bare NiSi(010), in the setting Pnma, whose b is the shortest axis, surface Ni atom (bonded to 4 Si, and to Xe of the adsorbate; 0.1 Å above the adsorbate-free surface's top heavy atom) beside reacted XeF2 (split into Xe (on Ni) and 2 × F (on Si)), coverage 0.89 per nm² by RPBE ΔSCF on r2SCAN+rVV10 geometries (remark: its lab check passed, but had no case like this; the thin slab distorts; the surface is metastable, as it has a lower form; other products may be lower) -> core-level Ni 2p3/2 binding-energy shift (relative to the substrate's own line) -0.85 eV